DFT results

At the r2SCAN-L level, tetragonal molybdenum ruthenium silicide (MoRu₃Si₂) [P4/mmm, tetragonal] shows a D(E) averaged from about 0.2 eV below to about 0.2 eV above EF of 0.420 states/eV per atom.

At the r2SCAN meta-GGA level, Al3Se2 [R-3m] shows a formation enthalpy of -0.28 eV atom⁻¹.

At the DFT (PBEsol) level, tetragonal TaAsS [P4/nmm, tetragonal] shows a cell volume per atom of 16.6 A^3/atom.

At the r2SCAN+rVV10 level, trigonal niobium molybdenum rhenium selenide (Nb₂MoReSe₈) [P3m1, trigonal] (under biaxial strain of -3% in the (0001) plane) shows a D(E) averaged from about 0.4 eV below to about 0.4 eV above EF of 0.551 states/eV per atom, a strain energy of 25.97 meV atom⁻¹ and a mean in-plane normal stress in the tension-positive convention of -6.202 GPa.

At the MACE-MPA-0 (machine-learned potential) level, tetragonal Pd₉AlSn₂ intermetallic [P4/mmm, tetragonal] shows an elastic constant C44 of 72.62 GPa, a Poisson's ratio from the Hill-averaged bulk and shear moduli of 0.331, a vL (polycrystal) of 4.605 km/s, a transverse acoustic velocity vT in polycrystalline form of 2.313 km/s and a θD^el of 305.4 K.

According to v2-sregTM, tetragonal AlPbCu₂Co₂Ti₂ [P4̄m2, tetragonal] has a D(E) averaged from about 0.2 eV below to about 0.2 eV above EF of 0.607 states/eV per atom.

At the r2SCAN meta-GGA level, orthorhombic indium oxide (In₂O) [Imma, orthorhombic] shows a D(E) averaged from about 0.2 eV below to about 0.2 eV above EF of 0.265 states/eV per atom.

At the HSE06 hybrid DFT level, monoclinic Ni₈Sn₃ intermetallic [C2/m, monoclinic] shows a formation enthalpy of -0.14 eV atom⁻¹.

According to DFT (PBEsol), tetragonal WCo₄Ga₃ intermetallic [P4/mmm, tetragonal] has a D(E) averaged from about 0.2 eV below to about 0.2 eV above EF of 0.611 states/eV per atom, a Voigt–Reuss–Hill shear modulus of 94.01 GPa, a Young's modulus E in the Hill approximation of 247.7 GPa, an elastic constant C11 of 365.8 GPa, an elastic constant C13 of 201.8 GPa and an elastic constant C44 of 148.3 GPa.

At the HSE06 hybrid DFT level, chalcopyrite CdSiP₂ (+1.5% biaxial (001) strain at constant perpendicular cell length) shows a mean nearest-neighbour distance of 2.356 Å, a shortest Cd–X distance (X in the first shell) of 2.601 Å and a largest Cd–ligand distance in the first coordination shell of 2.601 Å.

At the r2SCAN meta-GGA level, tetragonal NbMn₂Fe intermetallic [P4/mmm, tetragonal] (same cell size and shape as NbRu₂Fe) (remark: doubtful) shows a mL (most magnetic element) of 0.048 μ_B.

At the r2SCAN meta-GGA level, orthorhombic indium tantalum oxide (InTaO₄) [Cmc2₁, orthorhombic] (remark: doubtful) shows a hole effective mass (harmonic mean over directions) of 1.458 m₀.

According to DFT (PBEsol), monoclinic HgCs₂Po₂ [C2/m, monoclinic] has a calculated band gap of 0.76 eV.

At the HSEsol level, rhombohedral sodium scandium indium chloride (Na₂ScInCl₆) [R3, rhombohedral] (+2.25% [11̄00] uniaxial strain, lateral dimensions fixed) shows a calculated direct band gap of 3.727 eV.

At the r2SCAN meta-GGA level, tetragonal In₄AsSb₃ [I4̄2m, tetragonal] shows a formation enthalpy of -0.27 eV atom⁻¹.

According to PET-OMat-S (machine-learned potential), rhombohedral indium thallium aluminum antimonide (In₂Tl₂Al₃Sb₇) [R3m, rhombohedral] has a cell volume per atom of 34.3 A^3/atom.

At the r2SCAN+SOC level, Ti2RuNiBi2 [I-42d] shows an electron effective mass of 0.97 m₀.

According to PET-MAD-S 1.6 (machine-learned potential), tetragonal Ta₂Au₃ intermetallic [I4/mmm, tetragonal] has a cell volume per atom of 17.4 A^3/atom.

At the r2SCAN meta-GGA level, orthorhombic RhPtCuAl₃ intermetallic [Pmm2, orthorhombic] shows a D(E) averaged from about 0.2 eV below to about 0.2 eV above EF of 0.478 states/eV per atom.

At the DFT-LDA level, Ca3ZnO4 [Amm2] (remark: doubtful) shows a hole effective mass (harmonic mean over directions) of 4.809 m₀.

At the SevenNet-l3i5 (machine-learned potential) level, rhombohedral PtNi₂Al₄ intermetallic [R3̄m, rhombohedral] shows a formation enthalpy of -0.56 eV atom⁻¹.

According to r2SCAN meta-GGA, tetragonal MnRh₅Au₂ intermetallic [I4/mmm, tetragonal] (remark: not the ground state) has a magnetization M of 0.36 μ_B/atom.

At the r2SCAN meta-GGA level, orthorhombic Sn₃MgSe₃Te [Pmm2, orthorhombic] shows a density ρ of 5.670 g cm⁻³, a mean nearest-neighbour distance of 2.877 Å, an a-axis lattice constant of 4.205 Å, a unit cell dimension b of 6.075 Å, a cell parameter along the c axis of 8.541 Å and a mean Sn-site bond distance (CN = 6) of 3.044 Å.

According to HSE06 hybrid DFT, tetragonal MgY₃Sn₂ intermetallic [P4/mmm, tetragonal] has a cell volume per atom of 26.8 A^3/atom.

At the r2SCAN meta-GGA level, orthorhombic lithium tantalum bismuth oxide (Li₆TaBiO₈) [Fmm2, orthorhombic] (-3% [010] uniaxial strain, lateral dimensions fixed) shows a strain energy of 5.259 meV atom⁻¹ and a σ_uniaxial (tensile > 0) of -5.952 GPa.

At the HSE06 hybrid DFT level, trigonal VW₃Se₃Te₅ [P3m1, trigonal] shows a calculated band gap of 0.00 eV.

According to DFT (PBEsol), Nb3Hf3GeSi2 [P-62m] has a cell volume per atom of 17.6 A^3/atom.

According to Hartree-Fock+SOC, trigonal potassium iridium oxide (KIrO₂) [P3̄m1, trigonal] (remark: without LO-TO splitting) has a highest optical phonon frequency at Γ of 544 cm⁻¹.

According to r2SCAN meta-GGA, Co3Pd [P-6m2] (spins ferromagnetic) has a D(E) averaged from about 0.2 eV below to about 0.2 eV above EF of 0.775 states/eV per atom, an avg. Fermi velocity vF of 3.593 10⁵ m/s, a degree of spin polarisation around EF of -66.69 % and a highest spin magnetic moment among all atomic sites of 1.929 μ_B.

According to MACE-MPA-0 (machine-learned potential), tetragonal yttrium manganese phosphide (YMn₂P₂) [I4/mmm, tetragonal] has an elastic constant C44 of 82.66 GPa, a Poisson's ratio from the Hill-averaged bulk and shear moduli of 0.266, a vL (polycrystal) of 6.367 km/s, a transverse acoustic velocity vT in polycrystalline form of 3.595 km/s and a θD^el of 490.3 K.

According to rVV10, C2N4O4S3 [C2/c] has a hole effective mass (harmonic mean over directions) of 3.875 m₀.

According to BLYP, tetragonal AgCu₃Ga₃ intermetallic [I4mm, tetragonal] (remark: doubtful: it includes the strain energy of another functional's geometry) has a formation enthalpy of 0.14 eV atom⁻¹.